PET-OMAD-S (machine-learned potential) gives a sheet of In2SeS (remark: doubtful: the cell and its end members may not have kept one structure) a mixing enthalpy ΔH_mix with respect to InSe and InS in the same 2D structure of 1.489 meV atom⁻¹.
rSCAN gives a 2D slab of In4Se3S (remark: doubtful: it includes the strain energy of another functional's geometry) a mixing enthalpy ΔH_mix with respect to InSe and InS in the same 2D structure of 2.669 meV atom⁻¹.
LDA predicts that a sheet of In4SeS3 (remark: doubtful: it includes the strain energy of another functional's geometry) has a mixing enthalpy ΔH_mix with respect to InSe and InS in the same 2D structure of 2.462 meV atom⁻¹.